Simulation summary

Pt on Ti's site in amorphous Ti38B25N37, mean over sites
functional: r2SCAN meta-GGA
remark: not checked against measurements; a learned potential made the glass
substitution energy (against bulk Pt and bulk Ti): 2.91 eV